Simulation summary

At the rev-vdW-DF2 level, the band of the antisymmetric Hf-N stretch of N bonded to two C and Hf (mixed with the rock of CH3 bonded to N; bend of OH bonded to Hf and Si; one mode per cell) at the reacting site after the step B-O-H* + Hf(NMe2)4 → B-O-Hf(NMe2)3* + HNMe2 (earlier: BCl3 binds at O-H and loses Cl as HCl, then H2O replaces the grafted group's Cl with OH, releasing HCl (twice)) on α-cristobalite SiO<sub>2</sub>(101) slab bearing 4.9 single silanols (≡Si-OH) per square nanometer of surface (cell area 1.6 nm²) (remark: such values missed their lab check in r2SCAN+rVV10; the product may have lower forms) shows a harmonic wavenumber of 522 cm-1.